First-principles data

Formula, Space group, System, Method, Remark, Result, expt.
rhombohedral Ni₅Pd₃O₁₂, R3, -, r2SCAN+U, -, volumetric mass density 6.68 g/cm^3; formation energy ΔE_cp relative to the most competing phases 17 meV atom⁻¹, -
rhombohedral TlYSe₂, R3̄m, carriers: electrons, "a thermal average over PBEsol's bands (fitted to HSE06's, with spin-orbit coupling)", -, HSE06 conductivity effective mass of electrons 1.122 m₀, -
c-BN, -, "temperature: 300, grain: 2", r2SCAN+rVV10, -, c-axis lattice thermal conductivity at room temperature from the Boltzmann transport equation with r2SCAN 867.82 W/mK, "thermal conductivity = 748 W/(m K) (cubic, 300 K)"
orthorhombic CaSb₂S₄, Pnma, -, r2SCAN+rVV10, -, magnetization M 0.0 Bohr magnetons per atom, -
NiWSe2Cl2, P3m1, (01-15) surface, r2SCAN+rVV10, may be polar, surface energy 0.7 J/m², -
rhombohedral Cu₂InMoO₄, R3̄m, -, r2SCAN+U, -, magnetization M 0.0 Bohr magnetons per atom, -
rhombohedral LiBiTe₂, R3̄m, -, HSE06, -, calculated minimum direct band gap 1.63 eV; volumetric mass density 6.67 g/cm^3; formation energy ΔE_cp relative to the most competing phases 18 meV atom⁻¹, -
triclinic K₂Ge₂S₅·H₂O, P1, "temperature: 300, mass of: H, mass: 16.0", "Boltzmann equation in r2SCAN, with H's mass set to 16", -, r²SCAN BTE mode-averaged phonon linewidth normalized by frequency at room temperature with mass substitution on one element 17.99 %, -
monoclinic In₄Se₅, C2, "temperature: 600, carriers: electrons, doping: 19", r2SCAN, -, AMSET peak σS² along the most favourable axis divided by σS² along the least favourable axis at equal n-type doping and 600 K 50.9; peak dimensionless figure of merit for electron carriers at 600 K with an assumed phonon thermal conductivity κ_ph 0.35; deformation potential constant E_1 for electrons 2.4 eV; electronic contribution to the dielectric constant as entered in AMSET 7.9, -
rhombohedral RuBO₃, R3̄c, -, r2SCAN, -, formation energy from the elements -1.8 eV/atom, -
monoclinic Gd₂GeO₅(100) surface, P2₁/c, -, r2SCAN, -, ionization potential (IP) 5.9 eV, -
orthorhombic Zn₂CrSe₃, Imm2, -, r2SCAN, -, bulk modulus B 61 GPa, -
orthorhombic SrSnO₃, Cmcm, -, HSE06, -, magnetization M 0.0 Bohr magnetons per atom, -
rhombohedral ZnIn₂Ga₂As₄Te, R3m, -, G0W0 from r2SCAN, -, G₀W₀ conduction-band complexity factor 0.8; G0W0 electron effective mass along the lightest direction 0.04 m₀; maximum eigenvalue of the G0W0 electron effective mass tensor 0.06 m₀; assured G₀W₀ conduction-band complexity factor 0.8; assured conduction-band density of states effective mass in the G0W0 approximation 0.04 m₀, -
tetragonal Zn₂GeTe₄, I4̄, temperature: 300, "Boltzmann equation in PET-MAD, on a structure that the potential relaxed and DFT didn't", -, "wave-like tunneling fraction of κ_L at room temperature from the Boltzmann transport equation with a machine learning potential 0.76 %; fraction of the scattering of heat-carrying phonons arising from four-phonon (4ph) processes at room temperature in a Boltzmann transport calculation with a machine learning interatomic potential (MLIP) 7.1 %; phonon mean-free-path at a normalised accumulated thermal conductivity of 0.5 at room temperature (Peierls–Boltzmann equation, ML interatomic potential) 86.6 nm; BTE-calculated a-axis lattice thermal conductivity κ_L at room temperature using a machine learning potential (MLP) 6.21 W/mK; MLIP-BTE κ_l ∥ b at room temperature 6.21 W/mK; c-axis lattice thermal conductivity at room temperature from the Boltzmann transport equation with a machine-learned potential 5.01 W/mK", -
orthorhombic RbPrZnS₃, Cmcm, -, "r2SCAN+rVV10, harmonic", -, "min. optical phonon freq. at Γ (DFT-r2SCAN, neg. if imag.) 41 1/cm; largest vibrational wavenumber at the Brillouin-zone centre (r2SCAN, LO shift omitted) 320 1/cm; min. cell-doubling phonon freq. (r2SCAN, imaginary as negative) -20 1/cm; largest-magnitude imaginary frequency in the r2SCAN phonon spectrum (shown as negative, 0 if none) -20 1/cm; max. phonon freq. (r2SCAN) 332 1/cm", -
orthorhombic CuAsTeSe, Pnma, -, HSE06+D3, -, calculated minimum direct band gap 1.19 eV; volumetric mass density 6.21 g/cm^3; formation energy ΔE_cp relative to the most competing phases 31 meV atom⁻¹, -
orthorhombic SF₄, Fdd2, -, BSE on r2SCAN, -, linear dichroism at the S 1s absorption edge 1.52 Mb; BSE core-exciton binding energy of the first S K-edge peak 7.4 eV, -
orthorhombic Cu₃GaSe₄, Pmn2₁, -, "r2SCAN, from the Fermi surface", -, average plasma frequency ω_p 2.86 eV, -
tetragonal Ir₂B, P4₂/mnm, -, HSE06, -, volumetric mass density 17.73 g/cm^3; formation energy ΔE_cp relative to the most competing phases 364 meV atom⁻¹, -
rhombohedral Fe₅Co₄Al, R3m, -, r2SCAN, -, calculated electronic band gap 0.0 eV, -
hexagonal WRe₂, P6₃/mmc, -, optB86b-vdW, -, mean atomic volume 15 A^3/atom, -
Mo₂GaC MAX phase, -, -, PBEsol, -, magnetization M 0.0 Bohr magnetons per atom, -
InAlSb2, R3m, "temperature: 600, bands: hse06, carriers: holes, doping: 19", r2SCAN's bands fitted to HSE06's (with spin-orbit coupling), -, E_CBM − E_VBM of the bands used (HSE06+SOC) 0.91 eV, -